Within r2SCAN meta-GGA, the (001) facet of syngenite K2Ca(SO4)2·H2O (outermost layer O, subsurface O and S) is found to have a Δz of surface O (positive away from the slab center) of -0.08 Å.